DFT results

compound	system	functional	remark	result
dried amorphous SiO$_{2}$ surface with strained, exposed Si and a free OH density of 1.4 nm⁻²	N atom (bonded to H, C and N) of intact adsorbed 1,2,4-triazole, areal coverage of 0.69 per square nanometer	r²SCAN on r²SCAN+rVV10 geometries	one small patch, and a learned potential made the glass; the surface is metastable, as it has a lower form; less sure, as electrons probably drifted into a level that the hole pulls down	q$_{Bader}$(N) with the core hole (hole charge included) -0.95 e; core-hole-induced increase in the adsorbate's Bader electron count (overestimates CT) 0.14
isolated neutral C–Nb atom pair	lowest state found, impact parameter b = 0, vs. E$_{cm}$	scalar-relativistic PBE0	not checked against measurements	internuclear separation at closest approach for E = 1000 eV 0.3987 Å; internuclear separation at closest approach for E = 3000 eV 0.254 Å